First-principles data

r2SCAN predicts that Y3Pt7Au2 (space group R-3m) has a field gradient Vzz (Au) of -24.2 ×10²¹ V/m², a field gradient's asymmetry (Au) of 0.00, a quadrupole coupling size (Au) of 320 MHz and a highest NQR line (Au) of 160 MHz.

r2SCAN gives TiGe2O6 (space group #15) an electron Frohlich coupling of 3.64, an electron polaron binding of 295 meV and a hole polaron mass of 13 m_e.

r2SCAN+rVV10 shifted to the HSE06 gap predicts that AuRbBr2Cl (space group #12) has a refractive index at 589 nm of 1.60.

r2SCAN+rVV10 predicts that MgPd (100) (Pm-3m) on top of In2O3 (100) (Ia-3) has an interface dipole of -2.05 eV.

r2SCAN + SOC predicts that intermetallic Zr6FeZn5 (space group #71) has a magnetic anisotropy constant of 0.063 MJ/m³ and a magnetic anisotropy energy of 0.085 meV per magnetic atom.

r2SCAN shifted to the HSE06 gap predicts that strontium silver fluoride (SrAgF5) (space group #15) has a direct absorption at 589 nm of 19 per μm.

r2SCAN+rVV10 gives thallium magnesium mercury iodide (Tl2MgHgI6) (space group #146) a quadrupole coupling size (Hg) of 449 MHz and a highest NQR line (Hg) of 225 MHz.

r2SCAN with HSE06 band edges gives a Ga_Nb center in gallium niobium oxide (GaNbO4) (space group #12) a transition level above valence band (+2/+1) of 0.87 eV and a transition level below conduction band (+2/+1) of 4.25 eV.

r2SCAN gives intermetallic LaMg3Pt (space group #11) a field gradient's asymmetry (La) of 0.23, a field gradient Vzz (Pt) of 27.7 ×10²¹ V/m² and a field gradient's asymmetry (Pt) of 0.71.

r2SCAN gives intermetallic In6Sn5 (space group #12) an energy above hull of 84 meV/atom.

r2SCAN+rVV10 predicts that SnSe2 (0001) (P-3m1) on top of IrF3 (0001) (R-3c) has a work of separation of 0.94 J/m².

r2SCAN + SOC predicts that SrCrVO5 (space group C2/c) has a magnetic anisotropy constant of 0.032 MJ/m³ and a magnetic anisotropy energy of 0.020 meV per magnetic atom.

r2SCAN gives bismuth magnesium fluoride (BiMgF6) (space group #148) a calculated least direct gap of 0.67 eV and a calculated band gap with spin-orbit coupling of 0.44 eV.

GW (G₀W₀@r2SCAN) gives CuC2N3 (space group #63) a calculated least direct gap of 4.18 eV, a calculated band gap with spin-orbit coupling of 4.08 eV and a calculated least direct gap with spin-orbit coupling of 4.15 eV.

HSE06 + SOC gives holes in Ba7PdB6O18 (space group #148) (remark: The holes are so heavy that they may hop rather than move in bands, which the calculation assumes) a highest power factor over relaxation time (300 K) of 8.6 ×10¹⁰ W/(m K² s), a highest power factor over relaxation time (600 K) of 8.9 ×10¹⁰ W/(m K² s) and a highest power factor over relaxation time (900 K) of 8.8 ×10¹⁰ W/(m K² s).

HSE06 + SOC predicts that holes in sodium chloride (NaCl3) (space group #62) (remark: The holes are so heavy that they may hop rather than move in bands, which the calculation assumes) has a Seebeck coefficient at 600 K (doping 1e+18 per cm³) of 854 μV/K, a Seebeck coefficient at 600 K (doping 1e+19 per cm³) of 656 μV/K, a Seebeck coefficient at 600 K (doping 1e+20 per cm³) of 458 μV/K and a Seebeck coefficient at 600 K (doping 1e+21 per cm³) of 264 μV/K.